Ca3InN3 (001) (space group Cmcm, No. 63), film 12.5 angstroms in thickness / DFT-PBEsol / E_surf: 0.6 J/m2
BaPtGa2 (11-20) (space group R-3m, No. 166), film 6.4 angstroms in thickness / DFT-r2SCAN / E_surf: 0.9 J/m2
La6GeSe5 (space group C2/m), (010) surface, 12.8 Å film / r2SCAN+SOC (remark: doubtful: it includes the strain energy of another functional's geometry) / E_surf: 0.9 J/m2
TiPtSi2 (space group Pmn21), (100) surface, 8.0 Å film / DFT-HSE06 (remark: doubtful: it includes the strain energy of another functional's geometry) / E_surf: 1.2 J/m2
Ba2Mg3Pt2 (110) (space group C2/m, No. 12), film 8.0 angstroms in thickness / DFT-r2SCAN / E_surf: 0.8 J/m2
KCaSbI6 (space group P312), (11-20) surface, 3.9 Å film / AM05 (remark: doubtful: it includes the strain energy of another functional's geometry) / E_surf: 0.1 J/m2
La2SbTe3 (100) (space group P4/nmm, No. 129), film 8.8 angstroms in thickness / MACE-MPA-0 (machine-learned potential) / E_surf: 0.6 J/m2
Sc2AsTe (10-10) (space group R-3m, No. 166), film 11.3 angstroms in thickness / DFT-HSE06 (remark: doubtful: it includes the strain energy of another functional's geometry) / E_surf: 1.3 J/m2
Pd3Ag (space group P63/mmc), (0001) surface, 9.1 Å film / DFT-PBEsol / E_surf: 1.4 J/m2
LaIrAl2 (space group Cmcm), (110) surface, 7.8 Å film / MACE-MPA-0 (machine-learned potential) / E_surf: 1.2 J/m2
TiNb2Mo (110) (space group F-43m, No. 216), film 4.5 angstroms in thickness / BLYP (remark: doubtful: it includes the strain energy of another functional's geometry) / E_surf: 1.6 J/m2
Fe2Pd3Au (110) (space group P4/mmm, No. 123), film 7.7 angstroms in thickness / DFT (LDA) (remark: doubtful: it includes the strain energy of another functional's geometry) / E_surf: 2.3 J/m2
La2PtPd (11-20) (space group R-3m, No. 166), film 4.2 angstroms in thickness / HISS (remark: doubtful: it includes the strain energy of another functional's geometry) / E_surf: 0.9 J/m2
Y2ZnIn (110) (space group Fm-3m, No. 225), film 10.3 angstroms in thickness / TM (remark: doubtful: it includes the strain energy of another functional's geometry) / E_surf: 1.3 J/m2
LaPdGe2Si (100) (space group I4mm, No. 107), film 6.7 angstroms in thickness / rev-vdW-DF2 (remark: doubtful: it includes the strain energy of another functional's geometry) / E_surf: 1.1 J/m2
SrLa2Cu6 (10-10) (space group P6/mmm, No. 191), film 12.8 angstroms in thickness / BEEF-vdW (remark: doubtful: it includes the strain energy of another functional's geometry) / E_surf: 1.1 J/m2